With r2SCAN+rVV10, we obtain for the etch step (*Si)SiHF2 → *SiH + SiF2(g) (SiF2 leaving) on Si(111) terminated with one H per outermost Si atom (1.15 nm² cell) a Si-H distance at the transition state (a bond that the reaction forms) of 1.78 Å, a Si-H distance at the transition state (a bond that the reaction breaks) of 1.71 Å, a Si-Si distance at the transition state (a bond that the reaction breaks) of 2.34 Å and a lower bound on the transition state's imaginary frequency of 365 cm-1.

With r2SCAN+rVV10, we obtain for the reaction SiH4 → SiH3* + H* (dissociative adsorption) on pristine Mo(110) surface (1.12 nm² cell) a Si-H distance at the transition state (a bond that the reaction breaks) of 1.85 Å and a lower bound on the transition state's imaginary frequency of 203 cm-1.

With r2SCAN+rVV10, we obtain for the reaction C3H9Si* + H2 → C3H10Si + H* at a full inhibitor layer of (dimethylamino)trimethylsilane (bound by SiMe3(NMe2) + H* → SiC3H9* + C2H7N; 3.9 per nm²) on amorphous Ta2O5 with 4.7 OH per 100 Å² of surface (1.27 nm² cell) (remark: one patch of a glass that a learned potential made; the slab has a lower form) a Si-H distance at the transition state (a bond that the reaction forms) of 1.82 Å, a H-O distance at the transition state (a bond that the reaction forms) of 1.12 Å, a H-H distance at the transition state (a bond that the reaction breaks) of 1.15 Å, a Si-O distance at the transition state (a bond that the reaction breaks) of 1.82 Å and a lower bound on the transition state's imaginary frequency of 1004 cm-1.